Computed values

Crystal  Space group  System  Method  Remark  Result
AgSO4  P-1  P substituting for S, 1 in 6  DFT-HSE06  -  electronic DOS in a window of about ±0.4 eV centered on the Fermi energy 0.239 states/eV per atom
Sr-Ag-Ga-Sn compound Sr₂Ag₄GaSn₃  C222  -  DFT-HSE06  -  electronic DOS in a window of about ±0.4 eV centered on the Fermi energy 0.415 states/eV per atom
Sc-Ir compound Sc₂Ir  Fd-3m  substitutional Ru on the Ir site (Ru_Ir), on 1 of 8 sublattice sites  sX-LDA  -  electronic DOS in a window of about ±0.4 eV centered on the Fermi energy 0.684 states/eV per atom
Zr5Ge3N  P63/mcm  P substituting for N, 1 in 4  DFT-PBEsol  -  electronic DOS in a window of about ±0.4 eV centered on the Fermi energy 0.451 states/eV per atom
hafnium germanide (Hf₂Ge)  I4/mcm  substitutional Si on the Ge site (Si_Ge), on 1 of 8 sublattice sites  DFT-r2SCAN  -  electronic DOS in a window of about ±0.4 eV centered on the Fermi energy 0.386 states/eV per atom
HfZr₂PtAu₂Al₃  Amm2  substitutional Ag on the Au site (Ag_Au), x_Ag = 25%  r2SCAN+SOC  -  electronic DOS in a window of about ±0.4 eV centered on the Fermi energy 0.387 states/eV per atom
ZrTiSe₃Te  P3m1  -  rVV10  doubtful  electronic DOS in a window of about ±0.4 eV centered on the Fermi energy 0.327 states/eV per atom
CrNbCN  R3m  Mo substituting for Nb, 1 in 7  DFT-r2SCAN  doubtful  electronic DOS in a window of about ±0.4 eV centered on the Fermi energy 0.232 states/eV per atom; spin polarization ratio near the Fermi energy -38.50 %; net μ_spin per cell 13.22 Bohr magnetons; maximum local spin moment 2.278 Bohr magnetons
Hf3MnIr2  P4/mmm  -  DFT-HSE06  -  electronic DOS in a window of about ±0.4 eV centered on the Fermi energy 0.328 states/eV per atom
Ge₆Si₅C  Pm  -  DFT-r2SCAN  -  electronic DOS in a window of about ±0.4 eV centered on the Fermi energy 0.054 states/eV per atom
WAl3  Pmm2  neutral Al vacancy (site 1 of 3), 32-atom cell  rev-vdW-DF2  -  electronic DOS in a window of about ±0.4 eV centered on the Fermi energy 0.382 states/eV per atom
Y-Sc-Cu compound YScCu  P31m  neutral Sc-site vacancy (V_Sc), supercell of 27 atoms  DFT-PBEsol  -  electronic DOS in a window of about ±0.4 eV centered on the Fermi energy 0.970 states/eV per atom
Ta-Ir compound Ta₃Ir₅  Cmmm  -  SG4  -  electronic DOS in a window of about ±0.4 eV centered on the Fermi energy 0.676 states/eV per atom
Ni5AgIn9  P31m  Cd substituting for In (next to 1 Ag, 6 In and 4 Ni), 5.56% Cd  AM05  -  electronic DOS in a window of about ±0.4 eV centered on the Fermi energy 0.334 states/eV per atom
Ba-Ca-La-Cu compound BaCa₂LaCu  P4/mmm  neutral interstitial Ar (Arᵢ), supercell of 30 atoms  DFT-r2SCAN  -  electronic DOS in a window of about ±0.4 eV centered on the Fermi energy 1.070 states/eV per atom
Pd-Al-Ga compound Pd₈Al₇Ga  I4/mmm  small pair separation  DFT-HSE06  -  electronic DOS in a window of about ±0.4 eV centered on the Fermi energy 0.282 states/eV per atom
lanthanum yttrium sulfide (La₃Y₅S₈)  R-3m  substitutional Te on the S site (Te_S) (next to 2 La and 4 Y), on 1 of 16 sublattice sites  DFT-PBEsol  -  electronic DOS in a window of about ±0.4 eV centered on the Fermi energy 0.481 states/eV per atom
Ta-Ru-Al compound TaRu₅Al₄  P-1  -  HSEsol  -  electronic DOS in a window of about ±0.4 eV centered on the Fermi energy 0.370 states/eV per atom
Zr-In compound ZrIn₃  I4/mmm  -  DFT-PBEsol  -  electronic DOS in a window of about ±0.4 eV centered on the Fermi energy 0.386 states/eV per atom
Sr-Au-Ga compound Sr₂Au₃Ga₆  P31m  -  OFR2  -  electronic DOS in a window of about ±0.4 eV centered on the Fermi energy 0.409 states/eV per atom
cubic Laves phase TiCo₂  -  substitutional Nb on the Ti site (Nb_Ti), on 1 of 8 sublattice sites  SG4  -  electronic DOS in a window of about ±0.4 eV centered on the Fermi energy 1.412 states/eV per atom
Fe-Zn-Al compound Fe₂ZnAl  P4/mmm  substitutional Si on the Al site (Si_Al), on 1 of 8 sublattice sites  DFT-HSE06  -  electronic DOS in a window of about ±0.4 eV centered on the Fermi energy 0.322 states/eV per atom; spin polarization ratio near the Fermi energy -37.45 %; net μ_spin per cell 43.59 Bohr magnetons; maximum local spin moment 2.968 Bohr magnetons
Mn-Pt-Ni compound Mn₂Pt₃Ni₅  P4/mmm  substitutional Pd on the Ni site (Pd_Ni) (site 2 of 3), x_Pd = 20%  DFT-PBEsol  -  electronic DOS in a window of about ±0.4 eV centered on the Fermi energy 1.255 states/eV per atom; spin polarization ratio near the Fermi energy -8.91 %; net μ_spin per cell 9.97 Bohr magnetons; maximum local spin moment 3.505 Bohr magnetons
Hf₃Zr₂Se₇Te₃  P3m1  substitutional I on the Se site (I_Se) (site 6 of 7), on 1 of 21 sublattice sites  MS-B86bl  -  electronic DOS in a window of about ±0.4 eV centered on the Fermi energy 0.244 states/eV per atom
Ru-Ir-Ni compound Ru₄IrNi₂  P3m1  substitutional Pt on the Ru site (Pt_Ru) (site 5 of 8), x_Pt = 12.5%  HSEsol  -  electronic DOS in a window of about ±0.4 eV centered on the Fermi energy 0.702 states/eV per atom
W-Mo-Al compound W₅MoAl₂  P-4m2  -  BEEF-vdW  -  electronic DOS in a window of about ±0.4 eV centered on the Fermi energy 0.416 states/eV per atom
Pt₂GeSi  Pmc2₁  -  DFT (LDA)  -  electronic DOS in a window of about ±0.4 eV centered on the Fermi energy 0.268 states/eV per atom
Ru-Cu-Al compound Ru₂CuAl₃  P4/nmm  -  DFT-r2SCAN  -  electronic DOS in a window of about ±0.4 eV centered on the Fermi energy 0.313 states/eV per atom
La12Pd25PtZn8  Pm-3m  -  DFT-PBEsol  -  electronic DOS in a window of about ±0.4 eV centered on the Fermi energy 0.382 states/eV per atom
Ba-Cu-Zn-Sn compound Ba₂CuZn₃Sn₄  C222  substitutional Bi on the Sn site (Bi_Sn) (site 1 of 3), on 1 of 12 sublattice sites  HSE12s  -  electronic DOS in a window of about ±0.4 eV centered on the Fermi energy 0.285 states/eV per atom
Ti5GeSi2  Fmmm  Sn substituting for Si, 1 in 8  DFT-HSE06  -  electronic DOS in a window of about ±0.4 eV centered on the Fermi energy 0.717 states/eV per atom
barium iridium oxide (BaIrO₅)  P-1  substitutional Ni on the Ir site (Ni_Ir), on 1 of 4 sublattice sites  DFT-r2SCAN  doubtful: the cells may be in different spin or electronic states, so their differences needn't come from the stated change  electronic DOS in a window of about ±0.4 eV centered on the Fermi energy 0.352 states/eV per atom